DFT results

TiCo2PdSi8 (P4/mmm, No. 123) / PBEsol / density of states within about 0.4 eV of the Fermi energy 0.328 states/eV per atom
TaWMo2Si8 (Pmmm, No. 47) / PBEsol+SOC / density of states within about 0.4 eV of the Fermi energy 0.221 states/eV per atom
Ge7C (C2/m, No. 12), (001)-plane biaxial strain: +0.75% / optB88-vdW / density of states within about 0.4 eV of the Fermi energy 0.121 states/eV per atom
Nb2Ti3W3N8 (P3m1, No. 156), +3% biaxial strain parallel to (0001), zero out-of-plane strain / r²SCAN / density of states within about 0.4 eV of the Fermi energy 0.348 states/eV per atom / strain energy per atom 42.38 meV per atom / average in-plane stress (tensile positive) 21.08 GPa
In6Sb5N (P31m, No. 157), -3.6% biaxial strain parallel to (0001), zero out-of-plane strain / r²SCAN / density of states within about 0.4 eV of the Fermi energy 0.072 states/eV per atom / strain energy per atom 34.61 meV per atom / average in-plane stress (tensile positive) -5.306 GPa
ReAl6 (Cmcm, No. 63), +2.4% axial strain along [100] at fixed cross-section / PBE / density of states within about 0.4 eV of the Fermi energy 0.245 states/eV per atom
Ba3ZrTi2Se9 (P4mm), +2.4% biaxial strain in the (100) plane, other dimensions held / PBE / density of states within about 0.4 eV of the Fermi energy 0.247 states/eV per atom
Sr4RhSbO8 (C2/m), +1.5% uniaxial strain along [010] / PBEsol (remark: doubtful) / density of states within about 0.4 eV of the Fermi energy 0.132 states/eV per atom